DFT results

r2SCAN meta-GGA gives Tl4Se5Te (#87) a formation energy of -0.27 eV/atom.
DFT (PBEsol) predicts that In6P4SbAs (#21) has a formation energy of -0.16 eV/atom.
DFT (PBEsol) predicts that In3PAs2 (Immm) has a density of states within about 0.2 eV of the Fermi level of 0.544 states/eV per atom.
rev-vdW-DF2 predicts that CrGe2F6 (#2) has a net magnetic moment of 0.44 μB/atom.
optPBE-vdW gives intermetallic Mn2Co3Al (#65) a net magnetic moment of 1.34 μB/atom.
HSE06 hybrid DFT gives Hf3Ge2 (P4/mbm) (at 2.5 GPa) a density of states within about 0.2 eV of the Fermi level of 0.481 states/eV per atom.
r2SCAN+D3(BJ)-ATM+SOC predicts that C14H18Br2At2N2 (P-1) (-0.75% uniaxial strain along [100]) has a theoretical band gap of 2.31 eV.
GFN1-xTB (tight binding) predicts that Al5NPAs3 (#160) (at 1.5 GPa) has a volume of 19.3 Å³/atom.
DFT (PBEsol) gives intermetallic Cr8Ni (#139) a formation energy of 0.10 eV/atom.
r2SCAN+rVV10 predicts that C6H8O4 (#2) has a formation energy of -0.49 eV/atom.
rVV10 gives C4H12CdI2N4S4 (#43) (remark: doubtful) a hole mass (harmonic mean over directions) of 3.104 m_e.
AM05 predicts that the chromium nickel silicide CrNi6Si (#123) has a theoretical band gap of 0.00 eV.